Calculated properties

With PBEsol, we obtain for W5Ge3 in P63/mcm (+2.25% biaxial strain parallel to (0001)) an electronic density of states near the Fermi level (within about 0.4 eV) of 0.724 states/eV per atom, an E(ε) − E(0) of 22.04 meV atom⁻¹ and an avg. in-plane stress (+ = tension) of 9.483 GPa.

Calculations on Nb2PtPdSi2 in Pmn21 with r2SCAN yield an electronic density of states near the Fermi level (within about 0.4 eV) of 0.528 states/eV per atom.

Calculations on ZrNbO4 in P21 with TPSS (remark: doubtful) yield an electronic density of states near the Fermi level (within about 0.4 eV) of 0.401 states/eV per atom.

With PBE, we obtain for PbRe2O6 in R-3m (+2.4% uniaxial strain along [0001], other dimensions held) (remark: doubtful) an electronic density of states near the Fermi level (within about 0.4 eV) of 0.412 states/eV per atom and an E(ε) − E(0) of 9.049 meV atom⁻¹.

With optB86b-vdW, we obtain for Nb4Se5Te3 in P3m1 (remark: doubtful) an electronic density of states near the Fermi level (within about 0.4 eV) of 0.782 states/eV per atom.

With r2SCAN+D3(BJ)-ATM, we obtain for Ta2W2S5Te3 in Cm (remark: doubtful) an electronic density of states near the Fermi level (within about 0.4 eV) of 0.418 states/eV per atom.

With PBEsol, we obtain for BaHfNi4Al6 in P6/mmm (-1.2% biaxial strain in the (0001) plane) an electronic density of states near the Fermi level (within about 0.4 eV) of 0.563 states/eV per atom, an E(ε) − E(0) of 2.995 meV atom⁻¹ and an avg. in-plane stress (+ = tension) of -2.574 GPa.

Calculations on RuTaNbO6 in C2/m with PBEsol (remark: doubtful) yield an electronic density of states near the Fermi level (within about 0.4 eV) of 0.391 states/eV per atom.

With vdW-DF2, we obtain for Co9Al2Ge in P-3m1 an electronic density of states near the Fermi level (within about 0.4 eV) of 1.422 states/eV per atom, a spin polarization near the Fermi level of -67.13 % and a largest local spin magnetic moment μ_spin of 1.211 μ_B.

Calculations on Fe3Sn in Fm-3m (no spin) with PBE (remark: doubtful) yield an electronic density of states near the Fermi level (within about 0.4 eV) of 2.530 states/eV per atom.

With PBEsol, we obtain for FePt3 in P4/mmm an electronic density of states near the Fermi level (within about 0.4 eV) of 0.899 states/eV per atom and a largest local spin magnetic moment μ_spin of 3.309 μ_B. In the lab, FePt3 (phase not stated) shows an ordered moment of 3.3 μB (for Fe).

Calculations on SrSiSb in R3 (external pressure of 1.5 GPa) with r2SCAN yield an electronic density of states near the Fermi level (within about 0.4 eV) of 0.410 states/eV per atom.